DFT results

When Hg₃CdH₄Br₄ [P1, triclinic] is calculated with WC (remark: doubtful: it includes the strain energy of another functional's geometry), the energy of mixing ΔE_mix (reference states: HgHBr and CdHBr, both in space group P1) is -13.78 meV/atom.